First-principles data

Within LDA, a neutral tellurium-on-selenium antisite defect (next to 3 Mo) in trigonal WMoSe2Te2 (space group #156) (24-atom simulation cell, with respect to the elemental phases) (remark: doubtful: it includes the strain energy of another functional's geometry) is found to have an E_f of 0.58 eV.
orthorhombic Ta2O5 (space group #65) was studied in BLYP, where its calculated E_gap equals 2.02 eV. In experiments on Ta2O5 (phase not stated), the band gap is 4.2 eV (300 K).